Calculated properties

* orthorhombic Li2HgGeO4 in C2221, uniaxially strained by +1.5% along [010]: GGA-PBEsol computed band gap E_g 1.48 eV
* Ag3Pt in Pm-3m, +2.25% biaxial strain in the (001) plane: r²SCAN computed band gap E_g 0.00 eV
* h-boron nitride, uniaxially strained by -1.6% along [0001]: GLLB-SC computed band gap E_g 6.23 eV; vs experiment: unstrained BN (hexagonal, P63/mmc): band gap 6.0 eV (direct)
* cubic Sr2TiPbO6 in Fm-3m: LAK computed band gap E_g 2.11 eV
* tetragonal LiAu6Cd in P4/mmm: GGA-PBE computed band gap E_g 0.00 eV
* zinc-blende GaN in F-43m: RPBE+D4 computed band gap E_g 1.87 eV; vs experiment: band gap 3.3 eV (cubic)
* hexagonal ordered AlSe0.5S0.5 in P-6m2: r2SCAN+D3(BJ) computed band gap E_g 1.60 eV
* orthorhombic ordered Zr0.25Ti0.75Si2 in Amm2: LAK computed band gap E_g 0.00 eV